{"formula": "HCOOH* → HCOO* + H* on Cp-precovered Ir(111) (1.9 Cp/nm²)", "case": "slab area 1.61 × 10⁻¹⁴ cm² per cell", "xc": "harmonic transition-state theory on r2SCAN+rVV10//rev-vdW-DF2", "remark": "the same calculation in rev-vdW-DF2 missed its lab check on clean surfaces' barriers; the layer has a lower arrangement that the search missed", "log10(k_f/s⁻¹) at 200 °C": 12.1, "log10(k_f/s⁻¹) at 300 °C": 12.2, "log10(k_f/s⁻¹) at 400 °C": 12.3, "log10 of the site-normalized backward rate constant in s⁻¹ at unit coverages, 300 °C": 4.4}